Simulation summary

PBEsol gives AuCd3 (space group Pm-3m) (-1.6% biaxial strain in the (001) plane) a density of states within about 0.2 eV of the Fermi level of 0.283 states/eV per atom, an energy relative to the unstrained cell of 2.767 meV/atom and a mean in-plane stress, positive in tension of -1.486 GPa.